DFT results

scandium zirconium nitride Sc<sub>4</sub>ZrN<sub>5</sub> (Immm), (011) face, outermost layer Sc, subsurface N, Sc, N, Sc, N and Sc
functional: r2SCAN meta-GGA
work function Φ: 3.2 eV

antiperovskite Dy<sub>3</sub>InN, (111) face, outermost layer Dy<sub>3</sub>In, subsurface N
functional: r2SCAN meta-GGA
work function Φ: 3.6 eV

YPt2 (Fd-3m), (100) surface, ending in half a plane of Y over 2 Pt
functional: r2SCAN meta-GGA
work function Φ: 3.5 eV

intermetallic UPdGa (P-62m), (10-10) face, outermost layer half a layer of Ga, subsurface Pd
functional: r2SCAN meta-GGA
work function Φ: 4.0 eV